Simulation summary

LaCeO2S (P3m1) was studied in r2SCAN, where its formation enthalpy equals -3.42 eV/atom.
tetragonal Cs₂PbCl₂F₂ (I4/mmm) was studied in r2SCAN+rVV10, where its formation enthalpy equals -2.42 eV/atom.